Calculated properties

Task: estimate the rev-vdW-DF2 result for the band of the O-H stretch of OH bonded to Ru and Si (one mode per cell) at the reacting site before the step O-Ru(C5H5)* + H2O + H2O → O-Ru(OH)* + CpH + H2O (earlier: RuCp2 binds at O-H and loses Cp as CpH) on Q³ α-cristobalite SiO$_{2}$(101) surface (4.9 SiOH nm⁻²) (supercell cross-section 1.6 nm²).
Answer: average interatomic distance in the bonds that stretch 0.974 Å